Computed values

compound & case & functional & remark & mean H-O ICOHP for added H bonded to 1 O [eV] & mean H-O bond order (ICOBI) for added H bonded to 1 O \\
\hline
previously adsorbate-free (110) face of rutile-structure TiO2 loaded with 1.7 HCl per square nanometer & in-plane supercell area: 1.15 nm2 & r2SCAN+rVV10 & from a provisional projection; sensitive to the slab's thickness & -9.24 & 0.75 \\